With r2SCAN+U, we obtain for tetragonal V2O5P a density ρ of 3.92 g/cm^3, a signed distance to the hull of all other phases (positive above) of -33 meV/atom and a DOS at EF of 0.06 per eV per atom. Calculations on SnBrCl (Amm2) with optB86b-vdW yield a density ρ of 4.53 g/cm^3.